Calculated properties

When a (100) film of SrPdZnSn2 (about 9 Å thick (on the ordered crystal's own axes), with Ni for the outermost Pd) is calculated with GGA-PBEsol, the average nearest-neighbour interatomic distance is 2.729 Å, the distance between the outermost atomic planes is 7.086 Å and the shortest interatomic distance between a substituted site and the remainder of the film is 2.458 Å.
When a (010) slab of ScHfAu4 (space group C2/m) (5.3 Å film) is calculated with r²SCAN, the average nearest-neighbour interatomic distance is 2.784 Å, the slab thickness d between the centres of the outermost atoms is 3.496 Å and the shortest interatomic distance d_min is 2.773 Å.
We ran HSE on the (001) surface of IrPTe (space group P213) (6.0 Å film) and found that its average nearest-neighbour interatomic distance is 2.363 Å, its slab thickness d between the centres of the outermost atoms is 4.584 Å and its shortest interatomic distance d_min is 2.275 Å.
We ran r²SCAN on a (11-20) slab of CsY2TlSe4 (space group P-6m2) (4.1 Å film) and found that its average nearest-neighbour interatomic distance is 2.912 Å, its slab thickness d between the centres of the outermost atoms is 2.990 Å and its shortest interatomic distance d_min is 2.725 Å.
When a (010) slab of CsPdBr3 (space group C2/m) (10.7 Å film) is calculated with HSE, the average nearest-neighbour interatomic distance is 2.682 Å, the slab thickness d between the centres of the outermost atoms is 8.935 Å and the shortest interatomic distance d_min is 2.417 Å.
We ran r²SCAN on a (110) slab of MgLaCuZn (space group F-43m) (7.3 Å film) and found that its average nearest-neighbour interatomic distance is 2.844 Å, its slab thickness d between the centres of the outermost atoms is 5.476 Å and its shortest interatomic distance d_min is 2.775 Å.
We ran r²SCAN on a (11-20) slab of rhombohedral lanthanum cobalt manganite (5.5 Å film) and found that its average nearest-neighbour interatomic distance is 1.972 Å, its slab thickness d between the centres of the outermost atoms is 4.672 Å and its shortest interatomic distance d_min is 1.804 Å.
When the (11-20) surface of IrCo4Ag3 (space group P3m1) (6.7 Å film) is calculated with r²SCAN, the average nearest-neighbour interatomic distance is 2.506 Å, the slab thickness d between the centres of the outermost atoms is 6.033 Å and the shortest interatomic distance d_min is 2.277 Å.